| Compound | Symmetry | Functional | d-orbital contribution to the valence band maximum from PBEsol+U+V [%] | Mean U_LR [eV] | Metal–ligand Hubbard ⟨V⟩ (LR) [eV] |
|---|---|---|---|---|---|
| MnH2P2O5 | C2 | PBEsol+U+V | 12 | 7.80 | 1.86 |